First-principles data

- monoclinic Ba4AgP (space group #10): PBEsol density of states within about 0.4 eV of the Fermi energy 1.085 states/eV per atom
- monoclinic MgV2O6 (space group #12), H incorporated on the O sublattice (2-fold site), 1/36 substitution: LDA (remark: doubtful: it includes the strain energy of another functional's geometry) ΔE_sub 3.8 eV
- triclinic Rb2AgPS4 (space group #2): mBEEF (remark: doubtful: it includes the strain energy of another functional's geometry) heat of formation -0.9 eV/atom
- hexagonal CaVB4 (space group #191): PET-MAD-S 1.6 (machine-learned potential) lowest q = 0 optical phonon frequency ν_opt (minus sign if imaginary) 236.2 cm-1
- SrHfP2 (space group R3m), (11-20) surface, 9.6 Å film: PBEsol surface energy σ 1.1 J/m^2
- tetragonal Ca2RhIn8 (space group #123): SOGGA density of states within about 0.4 eV of the Fermi energy 0.421 states/eV per atom
- tetragonal NiAuSn4 (space group #123): HSE06 density of states within about 0.2 eV of the Fermi energy 0.343 states/eV per atom
- HfVS2Se2, neutral S vacancy (next to 1 Hf and 2 V) in a sheet, 36-atom simulation cell: optPBE-vdW (remark: doubtful) work function 5.5 eV
- cotunnite-type EuCl2: HSE03 net magnetic moment μ 2.3 μB/atom
- tetragonal Zr4GaCo (space group #97): r2SCAN (remark: doubtful: the cell and its end members may not have kept one structure) mixing enthalpy with respect to I4/mcm Zr2Co and I4/mcm Zr2Ga 59.28 meV atom⁻¹
- tetragonal HfNbIn (space group #107): r2SCAN cell volume per atom 20 Å³ per atom
- tetragonal Sr2AgGa3Al4 (space group #115), Li incorporated on the Ag sublattice, 1/4 substitution: r2SCAN a 4.367 Å, lattice constant c 11.14 Å, ⟨d_NN⟩ (dopant site, 4-fold coordination) 2.678 Å, relative change in volume per atom 0.204 %
- MgCdZn2Se4 (space group Cm), (010) surface, 4.1 Å film: HISS electron affinity (EA) 3.2 eV
- monoclinic Nb2W2Mo3 (space group #12), (0 0 1) facet, 7.0 Å thick layer: PET-MAD-S 1.6 (machine-learned potential) surface energy σ 3.5 J/m^2
- tetragonal TiVNi2Si4 (space group #139): PBEsol cell volume per atom 12 Å³ per atom
- orthorhombic Mg6Ga5Al (space group #71): SCAN+rVV10 (remark: doubtful: it includes the strain energy of another functional's geometry) heat of formation -0.2 eV/atom
- SrMgAg5, thin film exposing the (100) face, thickness ~7 Å, Cu replacing the outermost Ag atoms: r2SCAN work function 3.9 eV
- Sr8BiSb5 (space group I-4), neutral Sr vacancy (site 2 of 2), 28-atom cell, from the pure elements: PBEsol defect formation energy 3.4 eV
- ScOBr, Zr incorporated on the Sc sublattice in a sheet, 1/8 substitution: HSEsol (remark: doubtful) electron affinity (EA) 3.3 eV
- monoclinic TiTa2C2 (space group #15), O incorporated on the C sublattice, 1/12 substitution: PBEsol density of states within about 0.4 eV of the Fermi energy 0.485 states/eV per atom
- Sc5CuSe2S6 (space group R3m): r2SCAN heat of formation -1.9 eV/atom
- hexagonal TiMo2TaS8 (space group #187), Re incorporated on the Mo sublattice, 1/6 substitution: EV93 (remark: doubtful) net magnetic moment of the simulation cell (spin only) 0.002 Bohr magnetons
- VRuO3 (space group P-1): SevenNet-0 (machine-learned potential) K_0 199 GPa
- triclinic Nb5Ni4P4 (space group #2), Au incorporated on the Ni sublattice, 1/8 substitution: PET-OMat-S (machine-learned potential) ΔE_sub 2.0 eV
- tetragonal YScNb2Ge2 (space group #99), neutral interstitial H, 24-atom simulation cell: r2SCAN largest atomic shift in the host crystal 0.119 Å
- orthorhombic Mg3Zn9Al2 (space group #71), (0 1 0) facet, 9.5 Å thick layer: HSE06 work function 4.2 eV
- 1T-VS2 (space group #164), Fe incorporated on the vanadium sublattice, 25% Fe substitution: PBEsol+DMFT largest lasting magnetic moment of any d shell in the paramagnetic regime 0.278 Bohr magnetons, largest equal-time local magnetic moment of any d shell 1.799 Bohr magnetons
- rhombohedral Cs2K2CdAs2 (space group #166): PBEsol effective mass of electrons 0.27 m_e
- tetragonal Ta3B2 (space group #127), Cl incorporated on the B sublattice, 1/12 substitution: PBEsol density of states within about 0.4 eV of the Fermi energy 0.260 states/eV per atom
- Bi2Si2O7 (space group C2/m), (110) surface, 16.7 Å film: r2SCAN+D3(BJ)-ATM surface energy σ 0.7 J/m^2
- KHS (space group Pmc21): G0W0+BSE median optical excitation energy 8.793 eV
- tetragonal Ba2Pd3AuSn4 (space group #115): HSE06 density of states within about 0.4 eV of the Fermi energy 0.437 states/eV per atom